First-principles data

r²SCAN with HSE06 band edges gives Ta2B deposited on 4H-SiC(0001) (remark: this method failed its lab check) an n-type barrier height of 1.10 eV and a p-type barrier height of 2.04 eV.
r²SCAN+rVV10 with HSE06 band edges gives P4/mmm TiAlN2(001) [rock salt (100)] on Fm-3m Li2O(111) (remark: this method failed a lab check: a barrier's change between two metals on one substrate) an n-type barrier height of 1.24 eV and a p-type barrier height of 5.43 eV.
r²SCAN with HSE06 band edges predicts that Re2P deposited on SiGe(110) (remark: this method failed its lab check) has an n-type barrier height of 0.55 eV and a p-type barrier height of 0.48 eV.
r²SCAN+rVV10 with HSE06 band edges predicts that WSi2(001) (I4/mmm)/Na4OI2(001) (I4/mmm) (remark: this method failed a lab check: a barrier's change between two metals on one substrate) has an n-type barrier height of 1.89 eV and a p-type barrier height of 1.83 eV.
r²SCAN+rVV10 with HSE06 band edges predicts that Pd2B(010) (Pnnm)/RuSb2(101) (Pnnm) (remark: this method failed a lab check: a barrier's change between two metals on one substrate) has an n-type barrier height of 0.27 eV and a p-type barrier height of 0.25 eV.
r²SCAN+rVV10 with HSE06 band edges predicts that Nb(110) (Im-3m)/Si3N4(10-10) (P31c) (remark: this method failed a lab check: a barrier's change between two metals on one substrate) has an n-type barrier height of 3.66 eV and a p-type barrier height of 2.48 eV.
r²SCAN with HSE06 band edges predicts that WGe2 on GaP(110) (remark: this method failed a lab check: a barrier's change between two contacts on one III–V crystal; this method failed a lab check: a barrier's change between two nitrides or other such compounds on Si or Ge) has an n-type barrier height of 1.34 eV and a p-type barrier height of 0.89 eV.
r²SCAN+rVV10 with HSE06 band edges gives NiAl(110) deposited on BaO-terminated cubic perovskite-type BaTiO3(001) (remark: the interface didn't stay intact) an n-type barrier height of 0.58 eV.
r²SCAN+rVV10 with HSE06 band edges gives Fm-3m LaBi(100) on I213 Hg3S2Cl2(100) (remark: this method failed a lab check: a barrier's change between two metals on one substrate) an n-type barrier height of 0.13 eV and a p-type barrier height of 2.95 eV.
HSE06 gives Si in place of Ge at the interface of NiGe(212) on Ge(001) (1.55×10¹⁴ per cm²) (remark: an idealized interface; the same calculation in r2SCAN failed its lab check) an electron Schottky barrier height of 0.63 eV and a hole barrier height of 0.11 eV.
r²SCAN+rVV10 with HSE06 band edges gives P6/mmm TaB2(10-11) on Cmc21 Mg2PN3(100) (remark: this method failed a lab check: a barrier's change between two metals on one substrate) an n-type barrier height of 3.55 eV and a p-type barrier height of 1.60 eV.
r²SCAN+rVV10 with HSE06 band edges gives Fd-3m NdPt2(111) on C2/c Ta2O5(100) (remark: this method failed a lab check: a barrier's change between two metals on one substrate; 4f levels left out) an n-type barrier height of 0.53 eV and a p-type barrier height of 4.16 eV.
r²SCAN with HSE06 band edges predicts that Y2Au deposited on 3C-SiC(100) (remark: this method failed its lab check) has an n-type barrier height of 0.34 eV and a p-type barrier height of 1.88 eV.
r²SCAN+rVV10 with HSE06 band edges predicts that P-62m Pd2Si(10-10) on Fm-3m LuN(100) (remark: this method failed a lab check: a barrier's change between two metals on one substrate) has an n-type barrier height of -0.14 eV and a p-type barrier height of 1.21 eV.
r²SCAN+rVV10 with HSE06 band edges gives P41212 Ti5Si4(001) on I4/mmm Ba3In2O6(001) (remark: this method failed a lab check: a barrier's change between two metals on one substrate) an n-type barrier height of -0.40 eV and a p-type barrier height of 2.52 eV.
r²SCAN+rVV10 with HSE06 band edges predicts that Ru(0001) (P6_3/mmc)/RbCl(100) (Fm-3m) (remark: this method failed a lab check: a barrier's change between two metals on one substrate) has an n-type barrier height of 2.07 eV and a p-type barrier height of 4.22 eV.
r²SCAN with HSE06 band edges predicts that Cu deposited on diamond(111) (remark: this method failed its lab check) has an n-type barrier height of 4.35 eV and a p-type barrier height of 0.95 eV. When Cu on C (diamond) is measured, the Schottky barrier for holes is 1.5 eV (film, (100) face, 298 to 973 K, B-doped about 1e17 cm-3, I-V thermionic emission fit).
r²SCAN with HSE06 band edges gives Ti3Ir deposited on AlN(10-10) (remark: this method failed its lab check) an n-type barrier height of 2.82 eV and a p-type barrier height of 2.78 eV.
r²SCAN+rVV10 with HSE06 band edges gives Cu3Au(111) deposited on Ga2O3(100) (β-gallia type) an n-type barrier height of 0.78 eV.
r²SCAN+rVV10 with HSE06 band edges predicts that Ag(111) deposited on fluorite-type PbF2(111) has an n-type barrier height of 2.26 eV.
r²SCAN with HSE06 band edges predicts that ScSi deposited on 3C-SiC(100) (remark: this method failed its lab check) has an n-type barrier height of 0.41 eV and a p-type barrier height of 1.81 eV.
r²SCAN+rVV10 with HSE06 band edges predicts that Ir(100) (Fm-3m)/InGaAs2(001) (P-4m2) [zincblende (100)] (remark: this method failed a lab check: a barrier's change between two metals on one substrate) has an n-type barrier height of 0.16 eV and a p-type barrier height of 0.40 eV.
r²SCAN with HSE06 band edges gives Pt2Si deposited on Si(100), with In segregated at the interface (remark: this method failed its lab check) an n-type barrier height of 0.59 eV and a p-type barrier height of 0.53 eV.
r²SCAN+rVV10 with HSE06 band edges gives TiN(100) (Fm-3m)/CdSiAs2(101) (I-42d) (remark: this method failed a lab check: a barrier's change between two metals on one substrate) an n-type barrier height of 0.61 eV and a p-type barrier height of 0.85 eV.